DFT results

## clean β2(2×4)-reconstructed InAs(001), neutral Sb atom on As's site, 2.96 nm² supercell
RPBE//r²SCAN+rVV10 results
remark: r2SCAN+rVV10 missed its lab check
segregation energy from the seventh atomic layer to the top atomic layer, negative if favourable: -0.40 eV
segregation energy from the seventh atomic layer to the third atomic layer (a fourfold site) (negative if favourable): -0.26 eV
segregation energy from the seventh atomic layer to the third atomic layer (a threefold site next to one anion) (negative if favourable): -0.38 eV
ΔE<sub>seg</sub> from atomic layer 7 to atomic layer 5 (top layer = 1), negative if favourable: -0.11 eV